Simulation summary

| crystal | space group | functional | remark | E − E(Pmm2 ordering) [meV atom⁻¹] |
|---|---|---|---|---|
| ordered In0.25Al0.75As | Pc | LDA | doubtful: it includes the strain energy of another functional's geometry | 0.712 |
| MoCu3RuNi3 | Cm | HSE | doubtful: it includes the strain energy of another functional's geometry | -91.30 |